First-principles data

ZnTe (F-43m), O on Te's site, neutral, O relaxed off the site, 1e20 defects/cm³ | r²SCAN + T-matrix and Boltzmann transport (remark: this method missed its lab check) | mean phonon-defect scattering rate τ⁻¹ at 0.5 THz from the mass perturbation VM alone: 0.063 ns⁻¹ | mean phonon-defect scattering rate τ⁻¹ at 1 THz from the mass perturbation VM alone: 1.1 ns⁻¹ | mean phonon-defect scattering rate τ⁻¹ at 1.5 THz from the mass perturbation VM alone: 8.1 ns⁻¹ | mean phonon-defect scattering rate τ⁻¹ at 2 THz from the mass perturbation VM alone: 31 ns⁻¹
gallium mononitride, B at the N position (BN), net charge -1, 1 unpaired e⁻, 1E20 defects/cc, free-carrier scattering omitted | r²SCAN + T-matrix and Boltzmann transport (remark: this method missed its lab check on dopants that give free carriers; leaves out scattering by the defect's spin or reorientation; the change in the bonds probably reaches beyond the atoms calculated) | mean phonon-defect scattering rate τ⁻¹ at 1 THz from the mass perturbation VM alone: 9.2e-05 ns⁻¹ | mean phonon-defect scattering rate τ⁻¹ at 1.5 THz from the mass perturbation VM alone: 0.00045 ns⁻¹ | mean phonon-defect scattering rate τ⁻¹ at 2 THz from the mass perturbation VM alone: 0.0014 ns⁻¹ | mean phonon-defect scattering rate τ⁻¹ at 3 THz from the mass perturbation VM alone: 0.0069 ns⁻¹ | mean phonon-defect scattering rate τ⁻¹ at 4 THz from the mass perturbation VM alone: 0.026 ns⁻¹ | mean phonon-defect scattering rate τ⁻¹ at 6 THz from the mass perturbation VM alone: 0.044 ns⁻¹
4H-carborundum, Ta at the C position (TaC), 4H, C k site, +3 charge state, off-center Ta, resembling a vacancy–interstitial pair, free-carrier scattering neglected, defect concentration 1×10²⁰ cm⁻³ | r²SCAN + T-matrix and Boltzmann transport (remark: this method missed its lab check on dopants that give free carriers) | mean phonon-defect scattering rate τ⁻¹ at 2 THz from the mass perturbation VM alone: 4.1 ns⁻¹ | mean phonon-defect scattering rate τ⁻¹ at 3 THz from the mass perturbation VM alone: 49 ns⁻¹ | mean phonon-defect scattering rate τ⁻¹ at 4 THz from the mass perturbation VM alone: 670 ns⁻¹ | mean phonon-defect scattering rate τ⁻¹ at 6 THz from the mass perturbation VM alone: 150 ns⁻¹ | mean phonon-defect scattering rate τ⁻¹ at 8 THz from the mass perturbation VM alone: 64 ns⁻¹ | mean phonon-defect scattering rate τ⁻¹ at 12 THz from the mass perturbation VM alone: 80 ns⁻¹
rutile SnO2 (P42/mnm), Fe on Sn's site, charge -1, 5 unpaired electrons, no free-carrier scattering, 1e20 defects/cm³ | r²SCAN + T-matrix and Boltzmann transport (remark: this method missed its lab check on dopants that give free carriers; leaves out scattering by the defect's spin or reorientation) | mean phonon-defect scattering rate τ⁻¹ at 1.5 THz from the mass perturbation VM alone: 0.21 ns⁻¹ | mean phonon-defect scattering rate τ⁻¹ at 2 THz from the mass perturbation VM alone: 0.72 ns⁻¹ | mean phonon-defect scattering rate τ⁻¹ at 3 THz from the mass perturbation VM alone: 4.5 ns⁻¹ | mean phonon-defect scattering rate τ⁻¹ at 4 THz from the mass perturbation VM alone: 22 ns⁻¹ | mean phonon-defect scattering rate τ⁻¹ at 6 THz from the mass perturbation VM alone: 42 ns⁻¹ | mean phonon-defect scattering rate τ⁻¹ at 8 THz from the mass perturbation VM alone: 36 ns⁻¹
cubic boron nitride, Co at the B position (CoB), charge q = 0, 2S = 2, n_def = 1×10²⁰ cm⁻³ | HSE06 (partly with r²SCAN force constants) + T-matrix and Boltzmann transport (remark: the same calculation in r2SCAN missed its lab check; leaves out scattering by the defect's spin or reorientation; rough, as its electronic state depends on the k-points; the force constants are rough) | mean phonon-defect scattering rate τ⁻¹ at 3 THz from the mass perturbation VM alone: 0.38 ns⁻¹ | mean phonon-defect scattering rate τ⁻¹ at 4 THz from the mass perturbation VM alone: 1.4 ns⁻¹ | mean phonon-defect scattering rate τ⁻¹ at 6 THz from the mass perturbation VM alone: 13 ns⁻¹ | mean phonon-defect scattering rate τ⁻¹ at 8 THz from the mass perturbation VM alone: 140 ns⁻¹ | mean phonon-defect scattering rate τ⁻¹ at 12 THz from the mass perturbation VM alone: 160 ns⁻¹ | mean phonon-defect scattering rate τ⁻¹ at 16 THz from the mass perturbation VM alone: 69 ns⁻¹
zinc-blende ZnSe (F-43m), Sb on Zn's site, charge +1, no free-carrier scattering, 1e20 defects/cm³ | HSE06 (partly with r²SCAN force constants) + T-matrix and Boltzmann transport (remark: the same calculation in r2SCAN missed its lab check on dopants that give free carriers; from a small supercell, whose images affect the defect strongly) | mean phonon-defect scattering rate τ⁻¹ at 0.5 THz from the mass perturbation VM alone: 0.015 ns⁻¹ | mean phonon-defect scattering rate τ⁻¹ at 1 THz from the mass perturbation VM alone: 0.44 ns⁻¹ | mean phonon-defect scattering rate τ⁻¹ at 1.5 THz from the mass perturbation VM alone: 8.5 ns⁻¹ | mean phonon-defect scattering rate τ⁻¹ at 2 THz from the mass perturbation VM alone: 22 ns⁻¹ | mean phonon-defect scattering rate τ⁻¹ at 3 THz from the mass perturbation VM alone: 12 ns⁻¹
zinc monoxide, B at the O position (BO), charge state +3, off-site B (interstitial–vacancy-like), free-carrier scattering neglected, defect concentration 1×10²⁰ cm⁻³ | PBEsol (partly with r²SCAN force constants) + T-matrix and Boltzmann transport (remark: the same calculation in r2SCAN missed its lab check on dopants that give free carriers; from a small supercell, whose images affect the defect strongly; the force constants are rough) | mean phonon-defect scattering rate τ⁻¹ at 1.5 THz from the mass perturbation VM alone: 0.0052 ns⁻¹ | mean phonon-defect scattering rate τ⁻¹ at 2 THz from the mass perturbation VM alone: 0.016 ns⁻¹ | mean phonon-defect scattering rate τ⁻¹ at 3 THz from the mass perturbation VM alone: 0.12 ns⁻¹ | mean phonon-defect scattering rate τ⁻¹ at 4 THz from the mass perturbation VM alone: 0.11 ns⁻¹
ZnInGaO4 (R3m), Sb on Ga's site, ordered model, charge +2, no free-carrier scattering, 1e20 defects/cm³ | HSE06 (partly with r²SCAN force constants) + T-matrix and Boltzmann transport (remark: the same calculation in r2SCAN missed its lab check on dopants that give free carriers; the real, disordered material conducts heat much less well) | mean phonon-defect scattering rate τ⁻¹ at 1.5 THz from the mass perturbation VM alone: 0.33 ns⁻¹